[DFT (r2SCAN)] Zn2SnO4 (P4122), Ge on Sn's site: Bader charge of the Ge atom (defect charge 0) = 2.49 e